Simulation summary

SiH(NMe2)3 adsorbed on bare GaAs(110), coverage 0.74 per nm², intact by RPBE-D3//r²SCAN+rVV10 (remark: the same calculation in r2SCAN+rVV10 missed its lab check) => adsorption energy (negative if bound) -0.71 eV
HfZrO<sub>4</sub> in #7, fluorine substitutional on oxygen neighboring an aluminum substitutional on zirconium, polar orthorhombic phase, Hf and Zr in alternate (001) planes, charge -1, spin 1/2, on the O site with 1 Hf and 2 Zr at a mean 2.11 Å, about C1 symmetry, nucleus: Zr with 6 O at 2.08 to 2.44 Å and 1 F at 2.47 Å, with the most spin by PBEsol on HSE06 geometries (remark: not checked against measurements) => quadrupole coupling eQVzz/h of ⁹¹Zr -31.1 MHz
tetragonal P42/nmc Hf<sub>0.5</sub>Zr<sub>0.5</sub>O<sub>2</sub> with Y substituting 6.25% of the cation sites and Cl substituting 3.12% of the anion sites, zero pressure, one Hf<sub>15</sub>Zr<sub>15</sub>Y<sub>2</sub>O<sub>62</sub>Cl<sub>2</sub> SQS by PBEsol (remark: the same calculation in r2SCAN+rVV10 missed its lab check; the tetragonal cell is distorted, and is tetragonal only on average) => mean static permittivity (at fixed strain) 51.4, lowest principal static permittivity (at fixed strain) 21.1, middle principal static permittivity (at fixed strain) 56.4, highest principal static permittivity (at fixed strain) 76.6
Ge, substitutional manganese impurity, charge q = 0, 2S = 3 by HSE06 (partly with r²SCAN force constants) + T-matrix and Boltzmann transport (remark: the same calculation in r2SCAN missed its lab check; leaves out scattering by the defect's spin or reorientation; from a small supercell, whose images affect the defect strongly) => threshold defect concentration (lowering the lattice thermal conductivity at 300 K by 10%) 3.8e+18 cm⁻³, threshold defect concentration (lowering the lattice thermal conductivity at 300 K by 50%) 8e+19 cm⁻³
rutile GeO<sub>2</sub>, chromium substitutional on germanium, ground-state structure at each charge state q by HSE06 (remark: not checked against measurements) => relaxation volume (charge 0) 0.0 Å³
hydroxylated α-Al<sub>2</sub>O<sub>3</sub>(0001) (15.3 bridging OH/nm²), band of the rock of CH3 bonded to Si (the 2nd highest in wavenumber of 3 such; 2 modes per cell) at the reacting site before the step O-SiMe3* + ZnEt2 → O-ZnEt* + SiMe3Et (earlier: SiMe3(NMe2) binds at O-H and loses NMe2 as HNMe2), slab model with a cell area of 1.4 nm² by PBEsol (remark: such values missed their lab check in r2SCAN+rVV10) => harmonic wavenumber (intensity-weighted mean) 727 cm-1
pristine (001) facet of monoclinic-phase ZrO<sub>2</sub>, ordered monolayer of the amine C4H11N (R-NH2 → RNH2*, R = butyl) by rev-vdW-DF2 (remark: not checked against measurements; the surface may rebuild to a lower form; a small difference, which magnifies errors; at one density or more, includes a rearrangement of the surface) => reaction energy per added molecule (on going from 2.48 to 3.73 per nm², negative if favourable) -1.3 eV
Ru(0001)-(2×2)-O (hcp hollow, 1/4 ML), band of the symmetric C-H stretch of CH3 bonded to Ru (one mode per cell) at the reacting site after the step InMe3 → InMe2* + Me*, slab model with a cell area of 1.0 nm² by rev-vdW-DF2 (remark: such values missed their lab check in r2SCAN+rVV10; the product may have lower forms) => harmonic wavenumber 2869 cm-1
gaseous Ge(OH)(Me-amd), name: (N,N'-dimethylacetamidinato)(hydroxo)germanium by G0W0@ωB97X-D3(BJ)//ωB97X-D3(BJ) => binding energy of occupied level 7 (counted from the highest, with levels of like energy grouped) 13.5 eV, binding energy of occupied level 8 (counted from the highest, with levels of like energy grouped) 13.9 eV, binding energy of occupied level 9 (counted from the highest, with levels of like energy grouped) 14.5 eV, binding energy of occupied level 10 (counted from the highest, with levels of like energy grouped) 14.7 eV, binding energy of occupied level 11 (counted from the highest, with levels of like energy grouped) 14.8 eV, binding energy of occupied level 12 (counted from the highest, with levels of like energy grouped) 15.1 eV
pristine Co(0001), Cl atom (bonded to Ti, and to 2 Co of the surface; one of 2 alike) of intact adsorbed TiCl4, surface coverage 1.19 nm⁻² by r²SCAN ΔSCF on r²SCAN+rVV10 geometries (remark: its lab check passed, but had no case like this) => core-level Cl 2p3/2 binding energy (from the Fermi level, calibrated to one measured line) 198.94 eV
S absorbed interstitially below the ferromagnetic Ni(100) surface, areal sulfur concentration 1.8 nm⁻², lowest-energy configuration with the atom 2.15–4.3 Å below the surface by rev-vdW-DF2 (remark: this method missed its lab check on pure metals; a host atom moved far off its site) => absorption energy (S taken from gaseous H2S minus H2, negative if exothermic) 1.24 eV, energy relative to S on the surface 4.06 eV
clean AlN(0001) slab with Al adatoms in 2×2 periodicity, reaction PH3(g) → PH2* + H* (dissociative adsorption; PH2 goes to the Al rest atom and H to the Al adatom) at an adatom and the nearest rest atom (bare Al and bare Al), computational cell spanning 1.00 nm^2 by transition-state theory on HSE06-D3(BJ)//r²SCAN+rVV10 (remark: r2SCAN+rVV10 missed its lab check on barriers; a lower path may exist; one fragment hasn't reached its own site) => log10 of the rate constant of crossing the barrier in s⁻¹ (from the adsorbed state, 1100 °C) 10.8, log10 of the rate constant of crossing the barrier in s⁻¹ (from the adsorbed state, 1350 °C) 11.2, log10 of the rate constant of crossing the barrier in s⁻¹ (from the adsorbed state, 1600 °C) 11.5
MgO, hydrogen at an interstitial site neighboring a scandium substitutional on magnesium, charge +1, spin 1/2, about C3v symmetry, nucleus: Mg with 1 H at 1.88 Å and 6 O at 2.04 to 2.24 Å, 1.88 Å from the atom with the most spin, mean of 3 alike by HSE06 (remark: this charge is never the stable one) => quadrupole coupling eQVzz/h of ²⁵Mg 0.59 MHz, net spin on the atom (in its Voronoi cell) -0.002 electrons, net s spin on the atom (in its PAW sphere) -0.001 electrons, net d spin on the atom (in its PAW sphere) 0.001 electrons
β-Si<sub>3</sub>N<sub>4</sub>, magnesium substitutional on silicon neighboring a hafnium substitutional on silicon, ground-state structure at each charge state q by DD-r²SCAN (remark: not checked against measurements) => lowest principal value of the elastic dipole (positive if it expands the crystal) (charge 0) 17.7 eV, middle principal value of the elastic dipole (positive if it expands the crystal) (charge 0) 25.9 eV, highest principal value of the elastic dipole (positive if it expands the crystal) (charge 0) 45.5 eV
hexagonal La<sub>2</sub>O<sub>3</sub>, zinc substitutional on lanthanum, charge 0, spin 1/2, about Cs symmetry, nucleus: La with 7 O at 2.34 to 2.79 Å, 2.75 Å from the atom with the most spin, mean of 2 alike by DD-PBE0 on HSE06 geometries (remark: a lower, rearranged state exists; the isotropic part lacks core polarization) => isotropic ¹³⁹La hyperfine coupling a -14.6 MHz, axial ¹³⁹La hyperfine coupling b (A∥ = a + 2b) -1.04 MHz
Mg diffusion within the Σ5 symmetric tilt grain boundary with (210) boundary plane and [001] tilt axis in fcc Al by PBEsol (remark: the same calculation in r2SCAN missed its lab check) => activation energy including any defect formation (along [001]) 1.02 eV, activation energy including any defect formation (along [1-20]) 1.19 eV, activation energy in the easiest direction minus the bulk's -0.31 eV, activation energy in the easiest direction minus the bulk's, plus the segregation energy -0.65 eV
pristine Pd(111), surface Pd atom (bonded to 9 Pd, and to Si of the adsorbate; level with the adsorbate-free surface's top heavy atom; one of 5 alike) beside reacted Si2Cl6 (split into Cl3Si (on Pd), 2 × Cl (on Pd) and ClSi (on Pd)), surface coverage 0.95 nm⁻² by r²SCAN on r²SCAN+rVV10 geometries (remark: other products may be lower) => Bader charge of Pd (ground state) -0.14 e, Bader charge of Pd (with the core hole, counting its charge) 0.09 e, range of the initial-state Pd 3d5/2 shifts over the like atoms (highest less lowest) 0.46 eV
cubic Y<sub>2</sub>O<sub>3</sub> in #206, nickel substitutional on yttrium, yttrium site having 6 oxygen neighbours, mean distance 2.28 Å, excess of spin-up over spin-down worth 1 μB at charge -2 and 0 μB at charge -3, charge -2 relaxed to a metastable form by DD-r²SCAN (remark: it has rearranged away from the named sites; a lower electronic state was found; such barriers missed their lab check, and real ones can be far lower) => classical capture barrier from the configuration-coordinate curves (electron capture at charge -2) 0.12 eV, Marcus capture barrier (electron capture at charge -2) 0.11 eV
non-crystalline In–Ga–Zn oxide with [In]:[Ga]:[Zn] = 3:2:1, O atom (bonded to 2 In and 1 Zn; to 2 In and 2 Zn without the defect; 2.53 Å from the defect) at an O vacancy holding one H (charge +1; as H on metal; the missing O was bonded to 1 In, 1 Ga and 2 Zn; nearest metals Ga at 1.9 Å, Zn at 2.3 Å, In at 2.5 Å, Zn at 2.6 Å and Ga at 3.2 Å) by LAK on r²SCAN geometries (remark: such values missed their lab check; a learned potential made the glass; includes a lasting rearrangement of the glass) => quadrupole coupling C_Q of ¹⁷O 4.73 MHz
α-Ga<sub>2</sub>O<sub>3</sub> (R-3c) doped with In on 6.25% of the Ga sites (2.6×10²¹ cm⁻³), non-SOC calculation, ordered array of neutral impurities, host at its undoped r2SCAN lattice constants by r²SCAN (remark: not checked against measurements) => dopant scattering potential for electrons (rms matrix element times cell volume, between states 0.86 Å⁻¹ apart and 1.91 eV from the band edge) 20 eV Å³
amorphous InZnO_x (In/Zn = 5/1), O atom (bonded to 2 In and 2 Zn; 2.86 Å from the defect) at an O vacancy holding one H (charge +1; as H on metal; the missing O was bonded to 1 In and 2 Zn; nearest metals Zn at 1.8 Å, Zn at 1.9 Å, In at 2.0 Å, In at 3.2 Å and In at 3.7 Å) by LAK on r²SCAN geometries (remark: such values missed their lab check; a learned potential made the glass) => quadrupole coupling C_Q of ¹⁷O 2.61 MHz
bilayer of WSiGeN4 (N-Ge-N-W-N-Si-N from the bottom) on WSiGeN4 (N-Si-N-W-N-Ge-N from the bottom) in AbBcBbA BaAcAaB stacking, stacking listed bottom to top, anions in uppercase by HSE06 on r²SCAN+rVV10 geometries (remark: not checked against measurements) => valence band maximum relative to the vacuum above (at Γ) -5.228 eV, share of the valence band maximum on layer 1 from the bottom 50 %, share of the valence band maximum on layer 2 from the bottom 50 %, conduction band minimum relative to the vacuum above (at K) -3.129 eV, share of the conduction band minimum on layer 1 from the bottom 50 %, share of the conduction band minimum on layer 2 from the bottom 50 %
α-cristobalite SiO2(101) with 4.9 single silanols per nm², reaction O-Y(MeCp)2* + H2O → O-Y(MeCp)(OH)* + MeCpH (co-reactant's ligand exchange; following O-H* + Y(MeCp)3 → O-Y(MeCp)2* + MeCpH; the grafted Y is bonded to one O and one OH of the surface), 1.63 nm² cell by rev-vdW-DF2//r²SCAN+rVV10 (remark: r2SCAN+rVV10 missed its lab check on barriers; the path ends above the lowest product, and the step's own rise may be far lower) => overall barrier (largest rise from any state to a later one, desorption included) 1.61 eV
Mg/Hf co-substituted wurtzite AlN with cation-site fractions of 8.33% Mg and 8.33% Hf, (0001) thin film, in-plane biaxial strain 0%, one Al<sub>40</sub>Mg<sub>4</sub>Hf<sub>4</sub>N<sub>48</sub> quasirandom supercell, homogeneous ferroelectric switching along the path through the planar h-BN-like configuration by HSE06 on r²SCAN+rVV10 geometries (remark: not checked against measurements) => switching barrier 322.4 meV per formula unit